Calculated properties

Task: estimate the PBEsol ΔSCF on r²SCAN+rVV10 geometries result for a surface Ru atom (bonded to 9 Ru, and to O of the adsorbate; level with the adsorbate-free surface's top heavy atom) beside intact adsorbed MeOH on pristine Ru(0001) (θ = 0.99 nm⁻²).
Answer: core-level Ru 3d5/2 binding energy (from the Fermi level, calibrated to one measured line) 279.86 eV and core-level Ru 3d5/2 binding-energy shift (relative to the substrate's own line) -0.13 eV